We ran TM on potassium molybdenum bromide (K2MoBr6) (space group R-3) (remark: doubtful: it includes the strain energy of another functional's geometry) and found that its formation energy is -1.31 eV/atom.
We ran DFT-HSE06 on In3B2P3As2 (space group Imm2) (remark: doubtful: it includes the strain energy of another functional's geometry) and found that its formation energy is 0.04 eV/atom.
We ran r²SCAN+D3(BJ) on BiSbSeTe2 (space group C2/m) and found that its hole mass (harmonic mean over directions) is 0.144 m_e.
When Hf4PtS6Se4 (space group P3m1) is calculated with r²SCAN+D3(BJ), the volume is 22.8 Å³/atom.